Calculated properties

[PBEsol] Mo4S6TeSe, sheet: conduction-band effective mass = 0.63 m_0
[mBJ] ordered Mg₁.₅Zn₀.₅SO [Cmmm]: conduction-band effective mass = 0.44 m_0
[LDA] Sb2SeSTe [Pm] (remark: doubtful: the gap is so narrow that the bands may be inverted): conduction-band effective mass = 0.14 m_0
[rev-vdW-DF2] ordered WSe₀.₅Te₁.₅ [C2/m], 2D sheet, 2-layer stack (remark: doubtful): conduction-band effective mass = 0.51 m_0
[PBEsol] ordered Ta₀.₅Nb₀.₅PO₅ [P4mm] (remark: doubtful): conduction-band effective mass = 1.51 m_0
[r2SCAN+D3(BJ)] ordered GaSe₀.₅S₀.₅ [P3m1], 2D sheet, 1-layer: conduction-band effective mass = 0.46 m_0
[r2SCAN] ordered InGa₀.₅Al₀.₅Se₁.₅S₁.₅ [P1]: conduction-band effective mass = 0.08 m_0
[r2SCAN] ordered HfSi₀.₅Ge₀.₅O₄ [P1̄]: conduction-band effective mass = 0.81 m_0
[LDA] GeSb₂Se₂Te₂ [R3m]: conduction-band effective mass = 0.13 m_0
[PBEsol+D3(BJ)] ZnSiO₃ (zinc metasilicate) [C2/m]: conduction-band effective mass = 0.33 m_0
[r2SCAN+rVV10] lanthanum lutetium zirconium oxide LaLuZr₂O₇ [Imma]: conduction-band effective mass = 0.67 m_0
[LDA] WSSe [Cm], sheet, 3 layers (remark: doubtful): conduction-band effective mass = 0.58 m_0
[LDA] ordered YSc₀.₅In₀.₅N₂ [R3m]: conduction-band effective mass = 0.36 m_0
[PBE] MoSeTe [P6₃mc]: conduction-band effective mass = 0.55 m_0
[LDA] calcium tin telluride Ca₃SnTe₄ [Pm3̄m]: conduction-band effective mass = 0.08 m_0
[PW91] Ga2Al4P3Sb3 [Pm]: conduction-band effective mass = 0.16 m_0